Calculated properties

DFT-r2SCAN predicts that tetragonal Mn2FePd5 intermetallic (#139) has a volume-specific absorption cross-section σ_abs/V of a small sphere in H₂O (400–700 nm) of 12 μm²/μm³ and a volume-specific absorption cross-section σ_abs/V of a small sphere in H₂O (700–1350 nm) of 4.5 μm²/μm³. DFT-r2SCAN predicts that Ca5Pd4In (P4/mmm) has a volume-specific absorption cross-section σ_abs/V of a small sphere in H₂O (400–700 nm) of 40 μm²/μm³ and a volume-specific absorption cross-section σ_abs/V of a small sphere in H₂O (700–1350 nm) of 4.1 μm²/μm³. DFT-r2SCAN gives cubic V6InGa intermetallic (#200) a volume-specific absorption cross-section σ_abs/V of a small sphere in H₂O (400–700 nm) of 11 μm²/μm³ and a volume-specific absorption cross-section σ_abs/V of a small sphere in H₂O (700–1350 nm) of 4.4 μm²/μm³. DFT-r2SCAN predicts that Sr2MgCu4Si3 (P-4m2) has a volume-specific absorption cross-section σ_abs/V of a small sphere in H₂O (400–700 nm) of 24 μm²/μm³ and a volume-specific absorption cross-section σ_abs/V of a small sphere in H₂O (700–1350 nm) of 7.1 μm²/μm³.